Computed values

Sc on Hf's site near the interface of monoclinic HfO2(001) on amorphous SiO2, 1.1 Å into monoclinic HfO2 from interface 2, site bonded to 7 O by TASK (remark: one site in one model; a metastable level in HSE06; the same calculation in HSE06 missed its lab check) → ε(0/-1) − E_VBM (monoclinic HfO2) 0.50 eV